{"formula": "Ac-Al compound AcAl₂", "sg": "P6/mmm", "xc": "r2SCAN", "plasma frequency [eV]": 3.78, "rms Fermi velocity [×10⁵ m/s]": 5.35, "resistivity times mean free path [×10⁻¹⁶ Ω m²]": 19.3, "lowest plasma frequency [eV]": 3.30, "highest plasma frequency [eV]": 4.00, "resistivity times mean free path along best axis [×10⁻¹⁶ Ω m²]": 17.3}
{"formula": "La3Pd7Ag2", "sg": "R-3m", "xc": "r2SCAN", "plasma frequency [eV]": 2.86, "rms Fermi velocity [×10⁵ m/s]": 3.52, "resistivity times mean free path [×10⁻¹⁶ Ω m²]": 22.7, "lowest plasma frequency [eV]": 2.36, "highest plasma frequency [eV]": 3.65, "resistivity times mean free path along best axis [×10⁻¹⁶ Ω m²]": 14.3}
{"formula": "La-Cu-Al compound La₂Cu₃Al", "sg": "P6₃/mmc", "xc": "r2SCAN", "plasma frequency [eV]": 3.57, "rms Fermi velocity [×10⁵ m/s]": 4.78, "resistivity times mean free path [×10⁻¹⁶ Ω m²]": 18.9, "lowest plasma frequency [eV]": 3.37, "highest plasma frequency [eV]": 3.67, "resistivity times mean free path along best axis [×10⁻¹⁶ Ω m²]": 17.9}
{"formula": "Y-Cu-Bi compound Y₅Cu₂Bi", "sg": "I4/mcm", "xc": "r2SCAN", "plasma frequency [eV]": 2.10, "rms Fermi velocity [×10⁵ m/s]": 2.10, "resistivity times mean free path [×10⁻¹⁶ Ω m²]": 25.3, "lowest plasma frequency [eV]": 1.95, "highest plasma frequency [eV]": 2.36, "resistivity times mean free path along best axis [×10⁻¹⁶ Ω m²]": 21.2}